Task: estimate the DFT (r2SCAN) result for orthorhombic titanium nitride Ti19N20 [#65].
Answer: mean surface energy of the equilibrium shape 0.86 J/m², share of the equilibrium shape on its main form of face 58 %, flatness of the equilibrium shape 2.8, elongation of the equilibrium shape 1, sphericity of the equilibrium shape 0.71 and formation energy of a 5 nm particle -1.778 eV per atom

Q: What does r²SCAN+rVV10 give for orthorhombic lead titanium oxide Pb15TiO17 [#25]?
A: The magnetic moment is 0.00 μB per atom.

Q: What does DFT (r2SCAN) give for the (112) surface of CsTlTe [Pnma]?
A: The surface energy is 0.17 J/m².

Q: What does r²SCAN+rVV10 give for a monoclinic YSb3Te6(10-2) slab [#11]?
A: The surface energy is 0.28 J/m².

Q: What does DFT (r2SCAN) give for rhombohedral MgZn4Al6TiO16 [#166]?
A: The volume is 9.7 Å³ per atom.

Q: What does RPBE give for Pt5Ga2 [Ibam]?
A: The adsorption energy of H by RPBE is -0.36 eV, the adsorption energy of OH by RPBE is 0.39 eV and the adsorption energy of H less that of OH by RPBE is -0.76 eV.

Q: What does DFT (r2SCAN) give for YAlO3 [Pnma]?
A: The hole self-trapping energy is 0.49 eV and the depth of the self-trapped hole's level is 1.52 eV.

Q: What does DFT (r2SCAN) give for Mg3Si2O5(OH)4 [P31m]?
A: The density is 2.59 g/cm³, the energy above competing phases is -9 meV/atom and the cohesive energy is 5.16 eV/atom.
When it is measured, the density is 2.55 g/cm³ (lizardite).

Task: estimate the r²SCAN+rVV10 result for Hg3Zn3Se4S2 [P-421m].
Answer: bulk modulus 56 GPa

Q: What does DFT (r2SCAN) give for LaPd4As2 [P42/mnm]?
A: The formation energy is -0.83 eV per atom.

Task: estimate the DFT (r2SCAN) result for the (10-11) surface of SmZr2N3 [P-3m1].
Answer: work function 2.16 eV

Task: estimate the DFT (r2SCAN) result for orthorhombic SrGeN2 [#61] (spin-unpolarized).
Answer: density 5.35 g/cm³ and cohesive energy 4.49 eV/atom

Q: What does hybrid DFT (HSE06) give for monoclinic Sc7ZrV7O29(CO3) [#8]?
A: The calculated band gap is 4.17 eV.

Task: estimate the hybrid DFT (HSE06) result for monoclinic Al4SiO8 [#12].
Answer: calculated least direct gap 6.68 eV
Experiment gives Al4SiO8 (mullite, Pbam) a band gap of 7.7 eV (single crystal, electron energy loss).

Task: estimate the PBEsol against the same mixture relaxed again result for monoclinic KNaCaLu4O8 [#11] (compare: mixture).
Answer: energy in PBEsol above the mixture of its competing phases 39 meV per atom

Task: estimate the DFT (r2SCAN) result for a C interstitial defect in hexagonal KPt5 intermetallic [#191].
Answer: binding energy of one added C atom -0.77 eV, volume that one added C atom takes up 21.5 Å³ and change of the cell's net moment with one C atom added 0.00 μB

Task: estimate the DFT (r2SCAN) result for orthorhombic barium yttrium germanide Ba2Y3Ge4 [#62].
Answer: density 5.48 g/cm³, energy above competing phases 36 meV/atom, cohesive energy 4.40 eV/atom and states at Fermi level 0.26 per eV per atom

Task: estimate the DFT (r2SCAN) result for Co3Ir [P2/c].
Answer: largest atomic moment 2.00 μB, magnetisation 1.47 T, size of the spin polarisation at Fermi level 49 % and lead of parallel spins over the best other order 29 meV per magnetic atom

Task: estimate the r²SCAN+rVV10 result for a rhombohedral Zn2Ni(BF4)2F6(0001) slab [#148].
Answer: semilocal ionisation energy 11.14 eV and semilocal electron affinity 9.17 eV

Task: estimate the DFT (r2SCAN) result for Nb3V7O20 [Cm].
Answer: bulk modulus 220 GPa

Q: What does hybrid DFT (HSE06) give for cubic rubidium gallium arsenide Rb3Ga5As14 [#195]?
A: The calculated least direct gap is 0.77 eV.

Q: What does DFT (r2SCAN) give for a full-Heusler Rh2MnGe(211) slab?
A: The surface energy is 1.77 J/m².

Task: estimate the r²SCAN+rVV10 result for orthorhombic copper magnesium aluminum selenide CuMg2AlSe4 [#31].
Answer: volume 23.7 Å³ per atom

Q: What does hybrid DFT (HSE06) give for tetragonal Cu2MgGeSe4 [#121]?
A: The calculated band gap is 1.22 eV.

Q: What does r²SCAN+rVV10 give for tetragonal Hg2GeSiP4 [#82]?
A: The volume is 26.8 Å³ per atom.

Task: estimate the the study of doping limits (r²SCAN, against HSE06's band edges) result for rhombohedral ZnGaPS [#160].
Answer: p-type doping limit above the valence-band top 0.11 eV and n-type doping limit below the conduction-band bottom 0.71 eV

Q: What does DFT (r2SCAN) give for tetragonal Ac2O3 (actinium(III) oxide) [#122]?
A: The bulk modulus is 87 GPa.

Q: What does DFT (r2SCAN) give for orthorhombic Mn2Fe3Ga3 intermetallic [#47]?
A: The formation energy is -0.13 eV per atom.

Q: What does DFT (r2SCAN) give for tetragonal thallium tungsten oxide Tl2WO6 [#136]?
A: The magnetic moment is 0.00 μB per atom.

Q: What does DFT (r2SCAN) give for the (110) facet of cubic Zr6Pd16Zn7 intermetallic [#225]?
A: The surface energy is 1.50 J/m².

Task: estimate the DFT (r2SCAN) result for monoclinic BTe [#12].
Answer: shear modulus 21 GPa and Young's modulus 50 GPa

Q: What does DFT (r2SCAN) give for the (111) facet of tetragonal IrCu2Zn5 intermetallic [#123]?
A: The work function is 4.48 eV.